a-HfO$_2$ with a surface OH coverage of 6.7 per nm², reaction [C3H4F3S]* + HfCl4 → Cl* + [C3H4F3S]HfCl3 at a full inhibitor layer of CF3C2H4SH (bound by CF3C2H4SH + OH* → C3H4SF3* + H2O; 3.3 per nm²), less one molecule per cell,, 10 Pa gas pressure, 1.19 nm² cell | transition-state theory on rev-vdW-DF2//r²SCAN+rVV10 (remark: not checked against measurements; from a constrained structure, not a true saddle; one patch of a glass that a learned potential made; the constraint may raise the top; the products lie above the transition state; with estimated vibrations) | log10 of the rate constant of the reaction from the adsorbed state in s⁻¹ (250 °C) -2.7
bare TiN(100) surface, reaction Ru(EtCp)2 → C14H17Ru* + H* (by C-H scission, on the surface's metal atoms; Ru(EtCp)2 = bis(ethylcyclopentadienyl)ruthenium) at a full inhibitor layer of butanoic acid (bound by nPrCOOH → C4H7O2* + ½ H2; 5.6 per nm²), 1.78 nm² of surface per supercell | rev-vdW-DF2//r²SCAN+rVV10 (remark: not checked against measurements; from a constrained structure, not a true saddle) | transition-state energy (relative to the separated reactants) 4.39 eV | activation barrier (from the adsorbed state) 4.91 eV | shift of the transition-state energy by the inhibitor (inhibited less uninhibited surface, each at its best site) 3.91 eV
pristine Cu(111), trihydrido(trimethylamine)aluminium adsorbed on a full inhibitor layer of aniline (bound by aniline → C6H6N* + ½ H2; 5.4 per nm²), 1.48 nm² of surface per supercell | optB88-vdW//r²SCAN+rVV10 (remark: not checked against measurements) | molecular adsorption energy (negative if bound) -0.44 eV
pristine W(110), reaction [C2H5O]* + MoO2Cl2 → Cl* + [C2H5O]MoO2Cl* at a full inhibitor layer of ethanol (bound by EtOH → C2H5O* + ½ H2; 6.7 per nm²), 10 Pa gas pressure, 1.48 nm² cell | transition-state theory on r²SCAN+rVV10 (remark: not checked against measurements; a lower path may exist; from a constrained structure, not a true saddle; the adsorbed precursor is ionized, so this holds only at about one per cell; the top may be a constrained point on the way into the layer; with estimated vibrations) | log10 of the prefactor of the reaction from the adsorbed state in s⁻¹ (400 °C) 12.2
amorphous SiO2 with 4.1 OH per nm², reaction O-H* + CoCp(CO)2 → O-Co(CO)2* + CpH (CoCp(CO)2 = dicarbonyl(cyclopentadienyl)cobalt) at a full inhibitor layer of bis(dimethylamino)dimethylsilane (bound by SiMe2(NMe2)2 + H* → SiC4H12N* + C2H7N; 2.1 per nm²), 1.45 nm² cell, gas at 10 Pa | transition-state theory on rev-vdW-DF2//r²SCAN+rVV10 (remark: not checked against measurements; one patch of a glass that a learned potential made; the slab has a lower form; with estimated vibrations) | log10 of the rate constant of the reaction from the adsorbed state in s⁻¹ (250 °C) -8.6
a-Si$_3$N$_4$ surface bearing 4.3 NH$_2$ groups and 4.3 NH groups per nm², reaction C8H18O3P* + H2O → OctPO3H2 + OH* at a full inhibitor layer of octylphosphonic acid (bound by OctPO3H2 + NH2* → PC8H18O3* + NH3; 4.3 per nm²), 1.16 nm² of surface per supercell | rev-vdW-DF2//r²SCAN+rVV10 (remark: r2SCAN+rVV10 missed its lab check on layers' densities and losses; its edge-sharing tetrahedra may be unusually reactive; one patch of a glass that a learned potential made; the slab has a lower form) | activation barrier (from the adsorbed state) 1.05 eV | transition-state energy (relative to the separated reactants) 0.98 eV | reaction energy (from the separated reactants to the adsorbed products) 0.10 eV | reaction energy (from the separated reactants to the separated products) 1.85 eV | desorption energy of the gaseous product 1.75 eV
H-covered Ru(0001) (1 ML, fcc sites), reaction RuCp2 → Ru(C5H5)* + C5H5* (RuCp2 = bis(cyclopentadienyl)ruthenium), 10 Pa gas pressure, 1.01 nm² cell | transition-state theory on optB88-vdW//r²SCAN+rVV10 (remark: r2SCAN+rVV10 missed its lab check on sticking probabilities; another reaction may be faster; the product can fall back, so it assumes a further step that takes 1 s; the saddle covers only part of the step; the saddle may be that of another motion; with estimated vibrations) | log10 of the net rate per site in s⁻¹, ignoring competing reactions (150 °C) -15.3 | log10 of the net rate per site in s⁻¹, ignoring competing reactions (250 °C) -14.5 | log10 of the net rate per site in s⁻¹, ignoring competing reactions (350 °C) -14.2 | log10 of the net rate per site in s⁻¹, ignoring competing reactions (450 °C) -14.0